Calculated properties

[r2SCAN+rVV10//PBE0-D3(BJ)] gas-phase reaction Ru(C6H6)(tmm) → Ru(C6H6) + tmm, tmm: trimethylenemethane (remark: not checked against measurements; a species has a lower, rearranged form): reaction enthalpy at 298 K = 474.1 kJ/mol